a Si vacancy near the interface of SiO2 on relaxed Si0.25Ge0.75(001), 8.0 Å into the Si0.25Ge0.75 from interface 1, at a site bonded to 3 Ge + 1 Si by HISS (remark: one site in one model; includes a wider rearrangement of the stack; not converged with the cell's size; the same calculation in HSE06 missed its lab check) => energy of the 0/-1 transition level relative to the valence-band edge of Si₀.₂₅Ge₀.₇₅ 0.39 eV, energy of the -1/-2 transition level relative to the valence-band edge of Si₀.₂₅Ge₀.₇₅ 0.66 eV, energy of the -2/-3 transition level relative to the valence-band edge of Si₀.₂₅Ge₀.₇₅ 1.04 eV
bare W(110), ordered monolayer of the phosphonic acid C11H26NO3P (R-PO(OH)2 → RPO3H* + ½ H2, R = 11-aminoundecyl), 4.72 molecules per nm², 1 per cell by BEEF-vdW on rev-vdW-DF2 geometries (remark: not checked against measurements) => SAM formation energy per molecule vs the unfunctionalized surface and gas-phase precursor (negative if exothermic) -3.13 eV, surface work function prior to functionalisation 5.07 eV
N vacancy with 2 H atoms added near the interface between Si₃N₄ and the polar faces of GaN, a-Si₃N₄/GaN(0001) Ga-face, interface 1, 5.1 Å into the a-Si₃N₄ by HSE06 hybrid DFT (remark: one site in one model; shallow levels aren't counted; the passivant doesn't stay bonded at the defect; includes a wider rearrangement of the stack) => thermodynamically stable charge state for EF at the GaN valence band maximum 3 e, equilibrium charge state with EF at the conduction band edge of GaN 1 e
dinickel silicide [Pnma], Al_{Ni} center, most stable of the symmetry-inequivalent sites, chemical-potential limits from the pure elements or the onset of spontaneous vacancies, other compounds neglected by RPBE on r²SCAN geometries (remark: not checked against measurements) => Al impurity formation energy in the Ni-rich limit, referenced to bulk Al 0.80 eV, Al impurity formation energy in the Si-rich limit, referenced to bulk Al 0.02 eV
amorphous Ga₂O₃, Ga atom (bonded to 5 O; to 4 O without the defect; 3.15 Å from the defect) at an O vacancy (charge 0; the missing O was bonded to 3 Ga; nearest metals Ga at 2.1 Å, Ga at 2.1 Å, Ga at 2.3 Å, Ga at 3.0 Å and Ga at 3.2 Å) by LAK on r²SCAN geometries (remark: such values missed their lab check; a learned potential made the glass) => quadrupole interaction constant C_Q of the ⁷¹Ga nucleus 14.7 MHz
reaction Ni(dmap)2* → Ni(CH3N(CH3)CHCH(CH3)O)(dmap)* + H* on Ni/Si-terminated NiSi(111) precovered with 3.9 CH3 per nm², 1.54 nm² cell, dmap: 1-dimethylamino-2-propoxide by harmonic transition-state theory on optB88-vdW//rev-vdW-DF2 (remark: the same calculation in rev-vdW-DF2 missed its lab check on clean surfaces' barriers; the layer rearranges into a higher form than its reference, and a lower one may exist; may be too fast, as any rise to the separated fragments isn't counted) => log10 of the reactive sticking coefficient at 300 °C, neglecting site blocking by the layer 0.0
monoclinic HfO₂(001) hydroxylated to 7.6 bridged OH groups/nm², surface Hf atom (bonded to 6 O, and to Br of the adsorbate; 1.1 Å below the adsorbate-free surface's top heavy atom) beside reacted HBr (split into Br (on Hf) and H (on O)), 0.95 nm⁻² coverage by PBEsol ΔSCF on r²SCAN+rVV10 geometries (remark: its lab check passed, but had no case like this; other products may be lower; less sure for a transition metal in a compound) => Hf 4f7/2 core-level shift with respect to the substrate line 0.30 eV
gas-phase protolysis TaH2Cp2F + HF → TaHCp2F2 + H2 by PW6B95-D3(BJ)//ωB97X-D3(BJ) (remark: the same calculation in ωB97M-V missed its lab check on transition metals' reaction enthalpies) => enthalpy of reaction at 298 K -94.6 kJ mol⁻¹
reaction Ru(Me-amd)2(CO)2* + H* → Ru(Me-amd)(CO)2* + HMe-amd* on Ru(0001) precovered with 5.0 H per nm², 1.59 nm² cell, HMe-amd: N,N'-dimethylacetamidine, Me-amd: N,N'-dimethylacetamidinate by rev-vdW-DF2 (remark: this method missed its lab check on clean surfaces' barriers; the barrier may be far too high, as the path may not begin at the reactant's lowest pose; the saddle has no imaginary mode on a rigid slab; the search may have missed a lower arrangement of the layer; the barrier may be too low, as DFT didn't follow the whole path; DFT didn't follow the whole path) => Ea relative to separately adsorbed reactants 1.64 eV
InP (F-43m) with Sn on 6.25% of the P sites (1.2×10²¹ cm⁻³), periodic array of neutral dopants, at the undoped r2SCAN+rVV10 lattice, no spin-orbit coupling by LAK on r²SCAN geometries (remark: not checked against measurements; its carriers are neither clearly free nor bound) => change in CBM energy due to doping, with the host atom cores as reference 0.132 eV, spectral weight retained by the conduction band edge 87 %, Sn-projected weight of the conduction-band edge 1.2 %
MgZnO2 [Pmc21], interstitial F, an ordered alloy, in the growth that favours it most, with chemical potentials relative to the elements of -3.34 eV for F by r²SCAN with HSE06 band edges (remark: a lower state may be missing; the host itself is unstable; the chemical potentials are unsure; not checked against measurements) => formation energy E_f of the defect with charge -1 for a Fermi level at the top of the valence band 4.39 eV, formation energy ΔEf with the Fermi level at the center of the bandgap 2.46 eV
acid dissociation equilibrium [Rh(NH₃)(H₂O)₅]³⁺ ⇌ [Rh(NH₃)(OH)(H₂O)₄]²⁺ + H⁺ in water by DLPNO-CCSD(T)/CBS//B3LYP-D4 plus ωB97M-V/SMD solvation with no outer waters and a literature proton hydration energy (remark: the same calculation in ωB97M-V/SMD missed its lab check; the method's mean absolute error on like measurements is 4.4 log units) => negative base-10 logarithm of the acid dissociation constant at 25 °C -4.7
gaseous Sc(NH2)2, name: diamidoscandium by binary-encounter-Bethe (BEB) theory on G0W0 levels//ωB97X-D3(BJ) (remark: not checked against measurements) => total electron ionization (EI) cross-section maximum 10.8 Å², energy of the electron-impact ionisation cross-section maximum 68 eV
Cl_O-doped Zn₂SnO₄ (P₄₁₂₂) at 1.56% O-site occupancy, 7.7×10²⁰ cm⁻³, periodic array of neutral dopants, site beside 3 Zn and 1 Sn, at the undoped r2SCAN lattice, no spin-orbit coupling by TASK on r²SCAN geometries (remark: the same calculation in HSE06 missed its lab check) => Burstein–Moss shift of the undoped host at the same electron concentration in the rigid-band approximation 0.881 eV, rigid-band electron optical effective mass of the undoped host at equal carrier density 0.416 mₑ, bare plasma energy for the same number of electrons in the rigid bands of the undoped host 1.60 eV
short-circuited metal-insulator-metal stack (metal: Au(001), insulator: wurtzite Al₀.₆₇Sc₀.₃₃N(0001)), 8 cation layers thick, ordered alloy with zigzag minority-cation chains, fcc Au strained to match the film, abrupt interfaces, single domain, layers numbered from the interface the polarization points away from by r²SCAN+rVV10 (remark: not checked against measurements) => LDOS at EF (cation plane 1) 0.0063 per eV per cation, LDOS at EF (cation plane 2) 0.0030 per eV per cation, LDOS at EF (cation plane 3) 0.00031 per eV per cation, LDOS at EF (cation plane 4) 9.1e-05 per eV per cation, LDOS at EF (cation plane 5) 0.00012 per eV per cation, LDOS at EF (cation plane 6) 0.00050 per eV per cation
tungsten monocarbide [P6̄m2], WC-type phase, under pure shear stress on (112̄2) along [1̄1̄23] by r2SCAN meta-GGA => initial shear modulus 332 GPa
bare Mo(110) surface, gain peak (mostly the antisymmetric C-H stretch of CH3 bonded to C; the higher in wavenumber of 2 such) in the infrared difference spectrum (after less before, reacting groups only, field normal to the surface, 20 cm-1 line width) of the step Ru(dmbd)(CO)3 → Ru(dmbd)(CO)2* + CO* (dmbd = 2,3-dimethylbutadiene), cell area 1.1 nm² by r²SCAN+rVV10 (remark: not checked against measurements; the product may have lower forms) => IR intensity increase ΔI per cell, as one line of the same peak height 2.4 km/mol
indium gallium zinc oxide [P2/m], N_{O}–V_{In} center, Ga and Zn ordered in rows, charge +1, spin 1/2, on the In site with 6 O at a mean 2.19 Å and the O site with 1 Ga and 3 In at a mean 2.15 Å, about C1 symmetry, nucleus: In with 6 O at 2.08 to 2.44 Å, 3.32 Å from the atom with the most spin by PBEsol on HSE06 geometries (remark: the isotropic part lacks core polarization) => ¹¹⁵In isotropic hyperfine constant 184 MHz, anisotropic ¹¹⁵In hyperfine interaction constant b (A∥ = a + 2b) 7.85 MHz
Al₂SbAs [P4̄m2], Wᵢ center, ordered compound, μi set to the pure elements by r²SCAN+rVV10 with HSE06 band edges (remark: a lower state may be missing; not checked against measurements) => formation energy ΔEf with the Fermi level at the center of the bandgap 3.64 eV, equilibrium charge state for a mid-gap Fermi level 1 e
gas-phase formation of BBr₂SiCl₃ and HBr from BBr₃ and SiHCl₃ by silylation by CCSD(T)//ωB97X-D3(BJ) (remark: not checked against measurements) => enthalpy of reaction at 298 K 72.3 kJ mol⁻¹
β-Si₃N₄(0001) with NH₂ and NH coverages of 6.0 and 6.0 nm⁻², band of the antisymmetric Si-N stretch of N bonded to Hf and three Si (mixed with the Si-N stretch of NH bonded to Hf and Si; the lower in wavenumber of 2 such; one mode per cell) at the reacting site after the step N-Hf(NH2)(NMe2)2* + NH3 → N-Hf(NH2)2(NMe2)* + HNMe2 (earlier: Hf(NMe2)4 binds at N-H and loses NMe2 as HNMe2, then NH3 replaces the grafted group's NMe2 with NH2, releasing HNMe2), cell area 1.5 nm² by GGA-PBEsol (remark: such values missed their lab check in r2SCAN+rVV10; another conformer than in r2SCAN+rVV10; the product may have lower forms) => ν̃_harm 863 1/cm
m-phase ZrO₂(010) film between TiN(001) contacts with 5.5 added oxygen atoms per square nanometer, added Cl atom (bonded to 1 Ti at 2.48 Å and 2 Zr at 2.57 to 2.74 Å; 2.3 Å into the monoclinic ZrO2(010) from the electrode's outer plane) at interstitial Cl (2.3 Å into the monoclinic ZrO2(010) from the electrode's outer plane) in a stack by r²SCAN ΔSCF (remark: atoms' shifts narrowly missed their lab check; one small model of the interface; the oxide's binding energies are probably too high) => Cl 2p3/2 XPS peak position in binding energy (EF = 0, calibrated to one measured peak) 198.62 eV
gaseous TaI5, name: tantalum pentaiodide by binary-encounter-Bethe (BEB) theory on G0W0 levels//ωB97X-D3(BJ) (remark: not checked against measurements) => total electron-impact ionization cross section at 70 eV 32.7 Å², total electron-impact ionization cross section at 100 eV 29.7 Å², total electron-impact ionization cross section at 200 eV 21.4 Å², total electron-impact ionization cross section at 500 eV 11.7 Å², total electron-impact ionization cross section at 1000 eV 6.87 Å²
monoclinic As2Se3 [P21/c], Cr on As's site, on the 4e site with 3 Se neighbours at a mean 2.42 Å, with the pure elements as reservoirs by rev-vdW-DF2 with HSE06 band edges (remark: not checked against measurements) => formation energy ΔEf with the Fermi level at the center of the bandgap 0.10 eV, equilibrium charge state for a mid-gap Fermi level 0.00 e